r2SCAN meta-GGA run on AgZn2AlS4 (I-42m) finished: lattice thermal conductivity in its best direction at 300 K by the Boltzmann equation in r2SCAN = 4.69 W/(m K), rise in the lattice thermal conductivity in r2SCAN at 300 K with one isotope of each element = 1.8 %
r2SCAN meta-GGA run on Ti6IrGa (Pm-3) finished: net moment = 0.46 μB/atom
r2SCAN meta-GGA run on Ti2TaC(101) (C2/m) finished: surface energy = 2.04 J/m2
r²SCAN, with HSE06's ε∞ run on K3MoO4 (Pmn2_1) finished: highest vibration at Γ, with the longitudinal shift = 789 cm⁻¹
r2SCAN meta-GGA run on Tb2Rh6Si (Fm-3m) (remark: 4f levels left out) finished: calculated band gap = 0.00 eV
r2SCAN meta-GGA run on CdSb2O6 (P-31m) finished: density-of-states mass of the electrons = 0.27 mₑ, density-of-states mass of the holes = 12.73 mₑ, electrons' least distance to the next band, among the states near their edge = 4.05 eV, electron mass in the lightest direction = 0.26 mₑ, electron mass in the heaviest direction = 0.31 mₑ, distance from the electrons' edge to the other spin's = 0.00 eV
r²SCAN+rVV10 run on defect chalcopyrite HgIn2Te4 (I-4), (102) surface finished: surface energy = 0.46 J/m2
r²SCAN+rVV10 run on CaGa2P2(20-21) (P6_3/mmc) (remark: may be polar) finished: surface energy = 1.09 J/m2
r²SCAN with independent particles and HSE06's gap run on antiperovskite Sr3GeO (Pnma) finished: spread of the onset of absorption between polarisations = 0.06 eV, electronic permittivity by independent particles = 11.14, limiting solar efficiency of a film 500 nm thick = 24.0 %, absorption coefficient at 589 nm = 26.38 per μm
r²SCAN+rVV10 run on MgSn2Sb2 (Cmc2_1) finished: volume = 28.5 Å³/atom
r2SCAN meta-GGA run on Ti3AlC4 (Pm-3m) finished: shear modulus = 155 GPa, Young's modulus = 385 GPa
HSE06 hybrid DFT run on Ag2GaAlSe2S2 (C2), temperature: 300 finished: lattice thermal conductivity along c at 300 K by the Boltzmann equation in HSE06 = 1.13 W/(m K)
r²SCAN+rVV10, from the optical spectrum run on RbSn2Sb2 (C2/m) finished: plasma energy of the free electrons = 2.50 eV
r2SCAN meta-GGA run on Heusler Ni2NbGa (Fm-3m) finished: energy of formation = -0.36 eV/atom
r2SCAN meta-GGA run on Pt5Au4 (I4/mmm), (411) surface finished: surface energy = 1.39 J/m2
HSE06 hybrid DFT run on Li3LuP2 (P-3m1) finished: calculated band gap = 0.80 eV